Computed values

α-cristobalite SiO₂(101) with a single-silanol surface concentration of 4.9 × 10¹⁴ cm⁻², reaction O-Mg(C5H5)* + N2H4 → O-Mg(NHNH2)* + CpH (co-reactant's ligand exchange; following O-H* + MgCp2 → O-Mg(C5H5)* + CpH; the grafted Mg is bonded to one O and one OH of the surface), lateral cell size 1.63 nm² by r2SCAN+rVV10 → position of the slab's highest filled level on the vacuum scale prior to the reaction step -5.92 eV, E_LUMO of the slab vs. vacuum (before the step) -1.74 eV, outward dipole moment of the cell at the transition state relative to the unreacted surface 0.76 e Å, Hirshfeld charge Q_Hirsh (reacting Mg, TS) 0.47 e
Si0.5Ge0.5(100), with OH on each dimer's Si and H on its Ge, on alternate sides of the row, etch step (*GeH)(*Si)2Si(OH) + HF(g) + H2O(g) → (*GeH)(*Si)SiF(OH) + *SiH + H2O(g) (HF breaking the Si-Si back bond, with H2O as the proton's relay), at the Si that starts bonded to O at 1.66, Si at 2.35, Si at 2.36 and Ge at 2.47 Å, whose 2.35 Å bond breaks, 1.22 nm² cell by r2SCAN+rVV10 (remark: its k-points omit Γ, so the gap may be too wide; one random arrangement of the alloy; other bonds change too) → highest occupied eigenvalue of the reacted slab, referenced to the vacuum level, with no gas-phase products present -4.85 eV, bottom of the slab's unoccupied states relative to vacuum at the end of the step, with any evolved gas removed -3.20 eV
Cl-terminated Si(100)-(2×1) (one Cl per dimer atom), etch step Cl2(g) → Cl (held as an anion, near the surface but with no covalent bond to it) + Cl (on the site's own Si and its neighbour Ge), with the surface's Si-Ge parted (the first reaction of Cl2 near the Si-Ge back bond of (*Ge)2(*GeCl)SiCl; Ge in place of three of the site's Si neighbours), 1.18 nm² slab model by r2SCAN+rVV10 (remark: its k-points omit Γ, so the gap may be too wide) → vacuum-referenced highest occupied eigenvalue of the slab prior to the step -6.22 eV, energy of the lowest unoccupied state of the initial slab, referenced to vacuum -4.70 eV
β-Si₃N₄(0001) with NH₂ at 6.0 × 10¹⁴ cm⁻² and NH at 6.0 × 10¹⁴ cm⁻², reaction N-AlMe(OiPr)* + N2H4 → N-Al(OiPr)(NHNH2)* + CH4 (co-reactant's ligand exchange; following N-H* + AlMe2(OiPr) → N-AlMe(OiPr)* + CH4; the grafted Al is bonded to one N and two NH2 of the surface), lateral cell size 1.50 nm² by r2SCAN+rVV10 → position of the slab's highest filled level on the vacuum scale prior to the reaction step -4.58 eV, E_LUMO of the slab vs. vacuum (before the step) -0.76 eV, E_HOMO (slab, vs. vacuum, after reaction, any gas product removed) -4.27 eV, lowest unoccupied orbital energy of the slab on the vacuum scale after the step, once any gaseous product has left -0.59 eV